## Tl3ClBr2 in P-3m1
HSE06 hybrid DFT results
E_f: -1.01 eV/atom

## MgZr2In3 in P4/mmm
r2SCAN meta-GGA results
lattice parameter a: 3.160 Å
length of lattice vector c: 13.29 Å
mass per unit volume: 6.899 g/cm³
mean nearest-neighbour (NN) spacing: 3.138 Å
avg. distance from Zr to its 12 NNs: 3.145 Å

## CdNa2Se2 in P3m1
PET-OMAD-S (machine-learned potential) results
softest optical mode frequency at q = 0 (negative if unstable): 68.65 cm⁻¹
mean κ_lat (T = 300 K): 1.140 W m-1 K-1
phonon thermal conductivity κph in the plane normal to c at room temperature: 1.329 W m-1 K-1
κL,c(300 K): 0.764 W m-1 K-1
mean κ_lat of the monoisotopic crystal at room temperature: 1.146 W m-1 K-1

## ordered VMo0.75W0.25 in Fmmm
r2SCAN meta-GGA results
volume: 14.4 Å3/atom

## Au2PtBa3P3 in R32
HSE06 hybrid DFT results
N(E) within ~0.2 eV of EF: 0.140 states/eV per atom
Hill shear modulus: 36.00 GPa
polycrystalline Young's modulus (Hill): 91.95 GPa
second-order elastic constant C11: 135.7 GPa
second-order elastic constant C12: 61.07 GPa
second-order elastic constant C13: 31.12 GPa

## RuPd5 in P-62m
r2SCAN meta-GGA results
remark: doubtful: two programs disagree under PBEsol
volume: 14.7 Å3/atom

## Cu2Ti3 in I4/mmm, P = 8 GPa
r2SCAN meta-GGA results
remark: without LO-TO splitting
highest-frequency Γ mode without LO–TO splitting: 321 cm⁻¹

## PtAgKF6 in P312, in the RbAgPtF6 lattice
DFT-LDA results
calculated band-gap energy: 1.95 eV

## Al5Si in Cmmm
MS2 results
calculated band-gap energy: 0.00 eV

## AlIn5As2Sb4 in P3m1
B3PW91 results
calculated band-gap energy: 0.43 eV

## V2W4CN5 in P3m1
SCAN results
remark: doubtful: it includes the strain energy of another functional's geometry
E_f: -0.40 eV/atom

## ordered InP0.75Sb0.25 in R3m
DFT (PBEsol) results
Hill shear modulus: 26.34 GPa
polycrystalline Young's modulus (Hill): 68.65 GPa
second-order elastic constant C11: 97.48 GPa
second-order elastic constant C12: 41.65 GPa
second-order elastic constant C13: 33.91 GPa
second-order elastic constant C33: 109.4 GPa

## SnTiS2Se2 in Imm2
DFT (PBEsol) results
volume: 22.9 Å3/atom

## ordered CsLiSe0.5Te0.5 in P4mm
r2SCAN meta-GGA results
hole effective mass (harmonic mean over directions): 0.914 mₑ

## Al2PtBa in R3m
WC results
N(E) within ~0.2 eV of EF: 0.716 states/eV per atom
mean magnitude of the group velocity on the Fermi surface: 3.611 10⁵ m/s

## double perovskite NbLa2LiO6, under biaxial strain of +1% in the (001) plane
r2SCAN meta-GGA results
static εr: 36.3

## AlRhRuNb in I-4m2
HSE06 hybrid DFT results
N(E) within ~0.2 eV of EF: 0.250 states/eV per atom
mean magnitude of the group velocity on the Fermi surface: 6.954 10⁵ m/s
Hill shear modulus: 111.3 GPa
polycrystalline Young's modulus (Hill): 289.9 GPa
second-order elastic constant C11: 354.2 GPa
second-order elastic constant C12: 192.3 GPa

## ordered InP0.25As0.25Sb0.5 in R3m, P = 2 GPa
GAM results
volume: 31.9 Å3/atom

## HfZr2Pb3O9 in P3m1
DFT (PBEsol) results
elastic-constant Debye temperature TD: 351.6 K

## AgRb5O2Te in P4/mmm
r2SCAN meta-GGA results
E_f: -1.11 eV/atom

## PtRhRuW in Pmmm
r2SCAN meta-GGA results
E_f: -0.19 eV/atom

## GaB2N2P in I-4m2
PBEsol+D3 results
calculated band-gap energy: 0.68 eV

## MoN in R3m, in the TiN lattice
DFT (PBEsol) results
basal-plane ρλ: 5.669 10⁻¹⁶ Ω m²
ρ0 × λ (∥ c): 19.96 10⁻¹⁶ Ω m²

## ScZn3 in Pm-3m
r2SCAN meta-GGA results
E_f: -0.27 eV/atom

## MgZnS2 in P3m1
PBEsol+D3(BJ) results
volume: 20.3 Å3/atom

## NbTa2Si in Ama2
TM results
volume: 16.4 Å3/atom

## Pb2P2Te5 in P-3m1
sX-LDA results
volume: 27.9 Å3/atom

## InCuTe2 in R3m
r2SCAN+D3(BJ) results
E_f: -0.28 eV/atom
expt.: InCuTe2 (I-42d): formation enthalpy = -107.1 kJ/mol

## SiC in Imm2, under biaxial strain of +1.5% in the (010) plane
HSE06 hybrid DFT results
calculated band-gap energy: 1.21 eV
expt.: unstrained SiC (2H, P63mc): band gap = 3.3 eV (298 K, indirect, approximate)

## Ga3PAs2 in I-4m2
HSE06 hybrid DFT results
volume: 22.1 Å3/atom

## MnCoP4 in P2/m, on the lattice of MnRuP4
DFT (PBEsol) results
softest optical mode frequency at q = 0 (negative if unstable): 178.8 cm⁻¹

## Ta2ZrC in Cmmm
r2SCAN meta-GGA results
E_f: -0.51 eV/atom